Calculated properties

Experiment gives LaS (Fm-3m) a bulk modulus of 89 GPa. NaCl-type lanthanum monosulfide was studied in PET-OMat-S (machine-learned potential), where its bulk modulus equals 78 GPa.